Within LDA, Ti2SnSr3O9 (P-3m1) is found to have a hole eff. mass (directional harmonic avg.) of 1.076 m_0.